At the r2SCAN meta-GGA level, a Bi_Sn center in rhombohedral Sn2K2O3 (1 in 8) (remark: doubtful) shows a net spin magnetization integrated over the cell of 0.250 μB and a maximum spin magnetic moment on a single atom of 0.076 μB.

At the WC level, a Pb_Li center (site 2 of 2) in ZrLi2TeO6 (space group R3) (25% Pb) (remark: doubtful) shows a net spin magnetization integrated over the cell of 0.139 μB and a maximum spin magnetic moment on a single atom of 0.018 μB.